DFT results

Experiment gives AgBr (NaCl type, Fm-3m) a cohesive energy of 2.574 eV per atom. With AFQMC on cohesion (with the RPA's size correction), we obtain for AgBr (space group P6$_{3}$/mmc, #194) an AFQMC cohesive energy of 2.63 eV atom⁻¹ and a correlation fraction of the cohesive energy (E$_{coh}$^corr/E$_{coh}$) of 44 %.

With DFT-r2SCAN, we obtain for TaW$_{7}$ (space group P4/mmm, #123) a ρ of 18.90 g/cc, an E$_{compound}$ − E$_{competing}$ phases of 2 meV per atom, an atomisation energy per atom of 8.02 eV atom⁻¹ and a DOS at E$_{F}$ of 0.31 per eV per atom.

With DFT-r2SCAN, we obtain for ScZr$_{4}$Ti$_{3}$Fe$_{16}$ (space group P$\bar{4}$3m, #215) a ΔH$_{f}$ of -0.21 eV atom⁻¹.

With DFT-r2SCAN, we obtain for Pa2HfO7 (space group R-3m) a ΔH$_{f}$ of -3.79 eV atom⁻¹.

Experimentally, CoO (NaCl type) has an ordered moment of 3.8 μB (for Co, low temperature, type 2 structure, moment 11.5 deg from [001], neutron diffraction). Calculations on CoO (space group Ama2) with r2SCAN+U yield a max. atomic moment of 2.57 μ_B, a net magnetization of 0.00 T and an energy of the lowest non-ferromagnetic order relative to the ferromagnetic state of -62 meV per magnetic atom.

With r2SCAN+rVV10, we obtain for Ca6ScBi3N2 (space group I4/mmm) (no spin) a ρ of 5.30 g/cc and an atomisation energy per atom of 4.15 eV atom⁻¹.

With r2SCAN+rVV10, we obtain for Cr5S8 (space group C2/m) (remark: the magnetic order is undecided) a max. atomic moment of 2.59 μ_B, a net magnetization of 0.42 T, a modulus of the electron spin polarization P(E$_{F}$) of 97 % and an energy of the lowest non-ferromagnetic order relative to the ferromagnetic state of -7 meV per magnetic atom.

Calculations on HfSi$_{3}$ (space group Pmma, #51) with DFT-r2SCAN yield a ΔH$_{f}$ of -0.28 eV atom⁻¹.

With DFT-r2SCAN, we obtain for Cu2P4S11 (space group C2) a ρ of 2.78 g/cc, an E$_{compound}$ − E$_{competing}$ phases of 24 meV per atom and an atomisation energy per atom of 3.41 eV atom⁻¹.

With r2SCAN+rVV10, we obtain for Mn$_{2}$HgSn (space group C2/m, #12) a ρ of 9.55 g/cc, an E$_{compound}$ − E$_{competing}$ phases of 90 meV per atom, an atomisation energy per atom of 2.76 eV atom⁻¹ and a DOS at E$_{F}$ of 0.44 per eV per atom.

Calculations on Cr$_{2}$CAs (space group P6$_{3}$/mmc, #194) with DFT-r2SCAN yield a ρ of 6.64 g/cc, an atomisation energy per atom of 4.50 eV atom⁻¹ and a DOS at E$_{F}$ of 0.414 per eV per atom.

With r2SCAN+rVV10, we obtain for BiIr2O7 (space group Pca21) (remark: the magnetic order is undecided) a max. atomic moment of 0.19 μ_B, a net magnetization of 0.00 T, a modulus of the electron spin polarization P(E$_{F}$) of 0.00 % and an energy of the lowest non-ferromagnetic order relative to the ferromagnetic state of -2 meV per magnetic atom.

Calculations on SbBSeS$_{3}$ (space group P2$_{1}$/c, #14) with r2SCAN+rVV10 yield a theoretical minimum direct energy gap of 1.44 eV.

Calculations on Al$_{3}$C (space group P3, #143) with DFT-r2SCAN yield a ΔH$_{f}$ of -0.06 eV atom⁻¹.

Calculations on Mn2Ni2SiAs (space group R3m) with DFT-r2SCAN yield a K$_{0}$ of 129 GPa.

Calculations on NaBiSn$_{2}$Te$_{4}$ (space group P4/mmm, #123) with r2SCAN+rVV10 yield a modulus of rigidity (G) of 26 GPa and a Young's modulus of 66 GPa.

Calculations on V$_{3}$B$_{4}$ (space group Immm, #71) with DFT-r2SCAN yield an Allen-Dynes logarithmic average frequency ω$_{ln}$ calculated with the r2SCAN functional of 43.1 meV and a r2SCAN-calculated λ × mean-squared phonon energy of 724 meV².

Calculations on cristobalite-type PON (space group I2$_{1}$2$_{1}$2$_{1}$, #24) with derived from diffusion Monte Carlo on cohesion (with LDA's fixed nodes) and from the RPA on formation and cohesion (on r2SCAN's orbitals) yield a RPA underbinding in the cohesive energy of 0.28 eV atom⁻¹.

With r2SCAN+rVV10, we obtain for RuPoBr$_{6}$ (space group R$\bar{3}$, #148) a magnetic moment per atom of 0.00 μB per atom.

With DFT-r2SCAN, we obtain for ZrNH (space group P$\bar{6}$2m, #189) a modulus of rigidity (G) of 160 GPa and a Young's modulus of 391 GPa.

With r2SCAN+rVV10, we obtain for the (001) surface of Sr2ScO3Cl (space group P-421m) an ionization energy of 6.18 eV.

With DFT-r2SCAN, we obtain for NbV$_{5}$Au$_{2}$ (111) (space group P$\bar{4}$m2, #115) a work function Φ of 4.06 eV.

Calculations on SrMn$_{2}$Co$_{2}$Al$_{2}$Ge$_{2}$ (space group P4mm, #99) with DFT-r2SCAN (remark: the magnetic order is undecided) yield a max. atomic moment of 3.45 μ_B, a net magnetization of 0.00 T, a modulus of the electron spin polarization P(E$_{F}$) of 0.00 % and an energy of the lowest non-ferromagnetic order relative to the ferromagnetic state of -65 meV per magnetic atom.

Calculations on Mo$_{4}$Si (space group Pccm, #49) with DFT-r2SCAN yield an atomic volume of 14.8 A^3/atom.